First-principles data

Q: What does r2SCAN meta-GGA give for the scandium manganese boride ScMn2B4 (space group Immm)?
A: The imaginary part of the dielectric constant due to interband transitions at 0.5 eV is 45, the imaginary part of the dielectric constant due to interband transitions at 0.75 eV is 28, the imaginary part of the dielectric constant due to interband transitions at 1 eV is 23, the imaginary part of the dielectric constant due to interband transitions at 1.25 eV is 21, the imaginary part of the dielectric constant due to interband transitions at 1.5 eV is 20 and the imaginary part of the dielectric constant due to interband transitions at 2 eV is 22.

Q: What does r2SCAN meta-GGA give for La2RhZn2 (space group C2/m)?
A: The imaginary part of the dielectric constant due to interband transitions at 0.5 eV is 67, the imaginary part of the dielectric constant due to interband transitions at 0.75 eV is 52, the imaginary part of the dielectric constant due to interband transitions at 1 eV is 42, the imaginary part of the dielectric constant due to interband transitions at 1.25 eV is 31, the imaginary part of the dielectric constant due to interband transitions at 1.5 eV is 26 and the imaginary part of the dielectric constant due to interband transitions at 2 eV is 14.

Task: estimate the r2SCAN meta-GGA result for Ag5Au7 (space group C2/m).
Answer: imaginary part of the dielectric constant due to interband transitions at 0.5 eV 108, imaginary part of the dielectric constant due to interband transitions at 0.75 eV 29, imaginary part of the dielectric constant due to interband transitions at 1 eV 12, imaginary part of the dielectric constant due to interband transitions at 1.25 eV 5.9, imaginary part of the dielectric constant due to interband transitions at 1.5 eV 3.4 and imaginary part of the dielectric constant due to interband transitions at 2 eV 1.5

Q: What does r2SCAN meta-GGA give for LaAg8In3 (space group P3m1)?
A: The imaginary part of the dielectric constant due to interband transitions at 0.5 eV is 145, the imaginary part of the dielectric constant due to interband transitions at 0.75 eV is 102, the imaginary part of the dielectric constant due to interband transitions at 1 eV is 67, the imaginary part of the dielectric constant due to interband transitions at 1.25 eV is 55, the imaginary part of the dielectric constant due to interband transitions at 1.5 eV is 36 and the imaginary part of the dielectric constant due to interband transitions at 2 eV is 17.